Computed values

[r²SCAN] amorphous InGaZnO4 quenched at 270 K/ps, Zn atom (bonded to 4 O; 3.36 Å from the defect) at an O vacancy holding two H (charge 0; as two H on metals; the missing O was bonded to 1 In, 1 Ga and 2 Zn; nearest metals Ga at 1.9 Å, Zn at 2.1 Å, Zn at 3.1 Å, In at 3.3 Å and In at 3.4 Å) (remark: such values missed their lab check; a learned potential made the glass; includes a lasting rearrangement of the glass): ⁶⁷Zn NQCC (C_Q) = 25.0 MHz, asymmetry parameter of the nuclear quadrupole interaction = 0.12